According to HSE06 on r2SCAN geometries, rhombohedral InGaZnO$_4$ (R3m) with Ta substituting for 25% of the Zn (3.1×10²¹ dopants per cm³) (crystal with Ga and Zn in separate layers, periodic array of neutral dopants, at the undoped r2SCAN lattice, site symmetry m, no spin-orbit coupling) (remark: not checked against measurements; another form is close in energy, and other methods may prefer it; the valence band edge is ill-defined) has a shift on doping of the lowest level into which the valence band edge splits (majority spin) of -1.179 eV, a spectral weight of the lowest level into which the valence band edge splits (majority spin) of 12 %, a shift on doping of the second-lowest level into which the valence band edge splits (majority spin) of -1.092 eV, a spectral weight of the second-lowest level into which the valence band edge splits (majority spin) of 13 %, a shift on doping of the third-lowest level into which the valence band edge splits (majority spin) of -0.387 eV and a spectral weight of the third-lowest level into which the valence band edge splits (majority spin) of 18 %.
At the TASK on r2SCAN geometries level, heavily bismuth-doped 3C-SiC (F-43m) with 0.926% carbon-site substitution (4.5×10²⁰ cm⁻³) (periodic array of neutral dopants, at the undoped r2SCAN lattice, no spin-orbit coupling) (remark: not checked against measurements; the valence band edge is ill-defined) shows a shift on doping of the lowest level into which the valence band edge splits of -0.120 eV, a spectral weight of the lowest level into which the valence band edge splits of 65 %, a shift on doping of the second-lowest level into which the valence band edge splits of 0.320 eV and a spectral weight of the second-lowest level into which the valence band edge splits of 31 %.
According to TASK on r2SCAN geometries, InP (F-43m) with Ge on 3.7% of the P sites (7.3×10²⁰ cm⁻³) (periodic array of neutral dopants, at the undoped r2SCAN+rVV10 lattice, no spin-orbit coupling) (remark: not checked against measurements) has a shift on doping of the lowest level into which the valence band edge splits of -0.356 eV, a spectral weight of the lowest level into which the valence band edge splits of 26 %, a shift on doping of the second-lowest level into which the valence band edge splits of 0.264 eV and a spectral weight of the second-lowest level into which the valence band edge splits of 73 %.
At the TASK on r2SCAN geometries level, Si:In (Fd-3m, [In] = 7.7×10²⁰ cm⁻³, 1.56% of Si sites) (periodic array of neutral dopants, at the undoped r2SCAN lattice, no spin-orbit coupling) (remark: not checked against measurements) shows a shift on doping of the lowest level into which the valence band edge splits of -0.748 eV, a spectral weight of the lowest level into which the valence band edge splits of 13 %, a shift on doping of the second-lowest level into which the valence band edge splits of 0.210 eV and a spectral weight of the second-lowest level into which the valence band edge splits of 85 %.
At the LAK on r2SCAN geometries level, heavily doped SiGe (F-43m) with 3.7% substitution of Ge by N ([N] = 8.7×10²⁰ cm⁻³) (ordered alloy, periodic array of neutral dopants, at the undoped r2SCAN lattice, site symmetry 3m, no spin-orbit coupling) (remark: not checked against measurements; another form is close in energy, and other methods may prefer it) shows a shift on doping of the lowest level into which the valence band edge splits (majority spin) of -0.071 eV, a spectral weight of the lowest level into which the valence band edge splits (majority spin) of 60 %, a shift on doping of the second-lowest level into which the valence band edge splits (majority spin) of 0.019 eV and a spectral weight of the second-lowest level into which the valence band edge splits (majority spin) of 28 %.
At the TASK on r2SCAN geometries level, P42/mnm SnO$_2$ with [Br_O] = 1.7×10²¹ cm⁻³ (3.12% of O sites) (periodic array of neutral dopants, at the undoped r2SCAN lattice, site symmetry m, no spin-orbit coupling) (remark: not checked against measurements; another form is close in energy, and other methods may prefer it) shows a shift on doping of the lowest level into which the valence band edge splits of -0.539 eV, a spectral weight of the lowest level into which the valence band edge splits of 7 %, a shift on doping of the second-lowest level into which the valence band edge splits of -0.015 eV and a spectral weight of the second-lowest level into which the valence band edge splits of 81 %.
According to DFT (r2SCAN), the 4H polytype of SiC (P6₃mc) with tellurium substituted for 6.25% of its silicon atoms (3.0×10²¹ dopants per cm³) (periodic array of neutral dopants, site beside 4 C (quasi-cubic), at the undoped r2SCAN lattice, site symmetry m, no spin-orbit coupling) (remark: not checked against measurements; its carriers are neither clearly free nor bound) has a shift on doping of the lowest level into which the valence band edge splits of -0.209 eV, a spectral weight of the lowest level into which the valence band edge splits of 15 %, a shift on doping of the second-lowest level into which the valence band edge splits of -0.121 eV and a spectral weight of the second-lowest level into which the valence band edge splits of 76 %.
At the r2SCAN on r2SCAN+rVV10 geometries level, phosphorus-doped 2H-MoSe$_2$ (P63/mmc) at a doping level of 5.0×10²⁰ atoms/cm³ (1.56% Se-site substitution) (bulk layered crystal, periodic array of neutral dopants, at the undoped r2SCAN+rVV10 lattice, no spin-orbit coupling) (remark: not checked against measurements) shows a shift on doping of the lowest level into which the valence band edge splits of -0.505 eV, a spectral weight of the lowest level into which the valence band edge splits of 9 %, a shift on doping of the second-lowest level into which the valence band edge splits of 0.088 eV and a spectral weight of the second-lowest level into which the valence band edge splits of 91 %.
According to LAK on r2SCAN geometries, Si:In (Fd-3m, [In] = 9.2×10²⁰ cm⁻³, 1.85% of Si sites) (periodic array of neutral dopants, at the undoped r2SCAN lattice, no spin-orbit coupling) (remark: not checked against measurements; its carriers are neither clearly free nor bound; the valence band edge is ill-defined) has a shift on doping of the lowest level into which the valence band edge splits of -0.445 eV, a spectral weight of the lowest level into which the valence band edge splits of 30 %, a shift on doping of the second-lowest level into which the valence band edge splits of 0.335 eV and a spectral weight of the second-lowest level into which the valence band edge splits of 68 %.
According to DFT (r2SCAN), N-doped diamond (Fd-3m) with [N] = 2.8×10²¹ cm⁻³ (1.56 at.% on C sites) (periodic array of neutral dopants, at the undoped r2SCAN lattice, site symmetry 3m, no spin-orbit coupling) (remark: not checked against measurements) has a shift on doping of the lowest level into which the valence band edge splits (minority spin) of -0.099 eV, a spectral weight of the lowest level into which the valence band edge splits (minority spin) of 66 %, a shift on doping of the second-lowest level into which the valence band edge splits (minority spin) of 0.171 eV and a spectral weight of the second-lowest level into which the valence band edge splits (minority spin) of 30 %.
According to TASK on r2SCAN geometries, 3C-SiC (F-43m) with Al on 0.926% of the C sites (4.5×10²⁰ cm⁻³) (periodic array of neutral dopants, at the undoped r2SCAN lattice, no spin-orbit coupling) (remark: not checked against measurements) has a shift on doping of the lowest level into which the valence band edge splits (majority spin) of -0.075 eV, a spectral weight of the lowest level into which the valence band edge splits (majority spin) of 87 %, a shift on doping of the second-lowest level into which the valence band edge splits (majority spin) of 1.004 eV and a spectral weight of the second-lowest level into which the valence band edge splits (majority spin) of 9 %.
At the DFT (r2SCAN) level, heavily antimony-doped 3C-SiC (F-43m) with 1.56% carbon-site substitution (7.6×10²⁰ cm⁻³) (periodic array of neutral dopants, at the undoped r2SCAN lattice, no spin-orbit coupling) (remark: not checked against measurements; the valence band edge is ill-defined) shows a shift on doping of the lowest level into which the valence band edge splits of -0.188 eV, a spectral weight of the lowest level into which the valence band edge splits of 57 %, a shift on doping of the second-lowest level into which the valence band edge splits of 0.333 eV and a spectral weight of the second-lowest level into which the valence band edge splits of 40 %.